Ta3AlC2 MAX phase, +1% biaxial strain in the (0001) plane by DFT-PBE => electronic DOS in a window of about ±0.4 eV centered on the Fermi energy 0.234 states/eV per atom, E_strain 4.019 meV atom⁻¹, average in-plane stress (tensile positive) 4.498 GPa
Ti8Si5Ge3 (space group P2/m), +4.5% biaxial strain in the (001) plane by DFT-PBEsol => electronic DOS in a window of about ±0.4 eV centered on the Fermi energy 0.599 states/eV per atom, E_strain 23.44 meV atom⁻¹, average in-plane stress (tensile positive) 4.826 GPa
NaLiV4O8 (space group F-43m) by AM05 => electronic DOS in a window of about ±0.4 eV centered on the Fermi energy 0.648 states/eV per atom, spin polarization P close to the Fermi level 76.76 %, max. atomic spin moment m_s 1.328 Bohr magnetons
CoAgTe4 (space group P21/c) by DFT-PBE => electronic DOS in a window of about ±0.4 eV centered on the Fermi energy 0.516 states/eV per atom
SrGeTeS6 (space group P-31m) by DFT-PBEsol (remark: doubtful) => electronic DOS in a window of about ±0.4 eV centered on the Fermi energy 0.617 states/eV per atom
CuMgO2 (space group P-6m2) by PBE+D3(BJ) (remark: doubtful) => electronic DOS in a window of about ±0.4 eV centered on the Fermi energy 0.575 states/eV per atom, spin polarization P close to the Fermi level -20.91 %
Be12Zr (space group I4/mmm) by LAK => electronic DOS in a window of about ±0.4 eV centered on the Fermi energy 0.175 states/eV per atom
HfSn3Se8 (space group Cmmm), at 2 GPa by DFT-PBEsol (remark: doubtful: the average over energy may be far from the value at the Fermi level itself, and can even change the other way) => electronic DOS in a window of about ±0.4 eV centered on the Fermi energy 0.355 states/eV per atom
Hf2CN (space group C2/m), -3% uniaxial strain along [100], other dimensions held by DFT-PBE => electronic DOS in a window of about ±0.4 eV centered on the Fermi energy 0.196 states/eV per atom
AlBP2 (space group P-6m2), at 3 GPa by PBE+D3(BJ) => electronic DOS in a window of about ±0.4 eV centered on the Fermi energy 0.291 states/eV per atom
Nb2Co2CuAg (space group Pmma), +4.5% shear strain between [100] and [010] by r²SCAN+rVV10 => electronic DOS in a window of about ±0.4 eV centered on the Fermi energy 0.957 states/eV per atom, spin polarization P close to the Fermi level -0.68 %, max. atomic spin moment m_s 1.672 Bohr magnetons
In3B5As8 (space group Pm) by PBE+D3(BJ) => electronic DOS in a window of about ±0.4 eV centered on the Fermi energy 0.255 states/eV per atom
Be12Co (space group I4/mmm), -1.5% biaxial strain in the (001) plane by DFT (r2SCAN) => electronic DOS in a window of about ±0.4 eV centered on the Fermi energy 0.156 states/eV per atom
Zr3Ti2Ge3 (space group P63/mcm) by DFT-PBE => electronic DOS in a window of about ±0.4 eV centered on the Fermi energy 0.594 states/eV per atom
Ca2Ir2O5 (space group Pbam), on the lattice of Ca2Co2O5 by DFT-PBEsol => electronic DOS in a window of about ±0.4 eV centered on the Fermi energy 0.433 states/eV per atom
W2Re2S7Se (space group P3m1) by DFT-PBE => electronic DOS in a window of about ±0.4 eV centered on the Fermi energy 0.386 states/eV per atom